{"formula": "CdHgI4", "sg": "No. 12", "xc": "RPBE", "calculated minimum direct energy gap [eV]": 1.400}